DFT results

Formula; Space group; System; Theory; DMFT-calculated electronic gap of the paramagnet [eV]; Maximum persistent local magnetic moment along one axis in the paramagnetic state (DMFT) [μ_B]; Maximum instantaneous local moment along a single axis (DMFT) [μ_B]
Mn3PdGa8; P4/mmm; double counting: fixed, bands: pbesol, kelvin: 600; PBEsol+DMFT at 600 K with a fixed double counting, paramagnetic; 0.0; 2.17; 2.69